the MgI2(0001)/hexagonal CdSe(10-10) interface was studied in r2SCAN+rVV10 with HSE06 band edges, where its valence offset (film less substrate) equals -0.970 eV and its conduction offset (film less substrate) equals 1.71 eV.

Sr3P2O8(01-15) on a CuGaSe2(103) substrate was studied in r2SCAN+rVV10, where its work of separation equals 0.947 J/m², its shortest distance across equals 1.97 Å and its interface dipole equals -1.72 eV.